Calculated properties

Pt (Fm3̄m), F at an interstitial site (Fᵢ), ground-state site, F–Pt coordination number 4, fluorine uptake from HF with H₂ evolution
functional: r2SCAN
remark: not checked against measurements; run without spin, though r2SCAN would give the crystal moments
solution energy without ZPE correction: 5.12 eV
E_sol (with ZPE): 5.06 eV